Simulation summary

crystal  symmetry  case  method  result
Pr2RhPt3  P63/mmc  -  r²SCAN  mass per unit volume 13.76 g/cm³; E_hull (compound itself excluded from the hull) 54 meV/atom; electronic density of states at the Fermi level N(EF) 0.73 per eV per atom
BaNiC  P3̄m1  -  r²SCAN  E_f -0.09 eV atom⁻¹
tellurium disulfide (TeS₂)  P2₁2₁2₁  (101)-oriented surface  r2SCAN+D4  surface energy σ 0.19 J/m2
Ba₂Fe₃O₆(O₂)  C2  -  r2SCAN+U  mean atomic volume 18.7 Å³/atom